Calculated properties

Crystal	Case	Theory	Remark	Result
pristine AlN(10-10)	surface Al atom (bonded to 3 N, and to F of the adsorbate; 0.1 Å below the adsorbate-free surface's top heavy atom; one of 2 alike) beside reacted SiF4 (split into F3Si (on Al and N) and F (on Al)), coverage 1.08 × 10¹⁴ cm⁻²	r2SCAN ΔSCF on r2SCAN+rVV10 geometries	its lab check passed, but had no case like this; other products may be lower	Al 2p3/2 BE shift from the substrate signal 0.89 eV; initial-state term of ΔEB(Al 2p3/2) relative to the substrate line 0.55 eV; screening component of the substrate-referenced aluminum 2p3/2 binding-energy shift 0.34 eV
Al2O3 (amorphous, 7.2 surface OH per nm²)	surface Al atom (bonded to 5 O; 1.4 Å below the surface's top heavy atom)	PBEsol ΔSCF on r2SCAN+rVV10 geometries	one small patch, and a learned potential made the glass; the surface is metastable, as it has a lower form	Al 2p3/2 BE shift from the substrate signal 0.21 eV
pristine RuAl(110)	surface Al atom (bonded to 6 Ru and 3 Al, and to O of the adsorbate; 0.1 Å above the adsorbate-free surface's top heavy atom) beside intact adsorbed EtCOOH, coverage 1.00 × 10¹⁴ cm⁻²	PBEsol ΔSCF on r2SCAN+rVV10 geometries	its lab check passed, but had no case like this	Al 2p3/2 BE shift from the substrate signal 0.65 eV
pristine NiAl(110)	surface Al atom (bonded to 6 Ni and 2 Al, and to N of the adsorbate; 0.2 Å above the adsorbate-free surface's top heavy atom) beside intact adsorbed pyridine, coverage 1.08 × 10¹⁴ cm⁻²	PBEsol ΔSCF on r2SCAN+rVV10 geometries	its lab check passed, but had no case like this	Al 2p3/2 BE shift from the substrate signal 0.31 eV